Simulation summary

orthorhombic CuBiSCl2 (Cmcm, No. 63), ε_[100] = -1%, uniaxial by LDA -> strain energy 0.299 meV/atom, uniaxial stress σ (positive in tension) -0.467 GPa
monoclinic In6PAs5 (Cm, No. 8), (100) plane strained biaxially by -4.5% by PBEsol -> strain energy 29.13 meV/atom, average in-plane normal stress (+ tensile, − compressive) -3.940 GPa
orthorhombic YRe2SiC (Cmcm, No. 63), (001) plane strained biaxially by +2% by SevenNet-0 (machine-learned potential) -> strain energy 7.553 meV/atom, average in-plane normal stress (+ tensile, − compressive) 3.761 GPa
FeNiB2 (Pmn21), +2.25% shear strain between [001] and [010] by PBE -> strain energy 1.602 meV/atom, shearing stress (τ) 2.892 GPa